Simulation summary

| crystal | case | method | interatomic distance d(N-Cl) [Å] | center-to-ligand N-Br separation [Å] | Br–N–Br valence angle [°] | Br-N-Cl bond angle [°] |
|---|---|---|---|---|---|---|
| gaseous NClBr2⁺ | doublet, cation of: dibromochloroamine | ωB97X-D3(BJ) | 1.640 | 1.806 | 121 | 120 |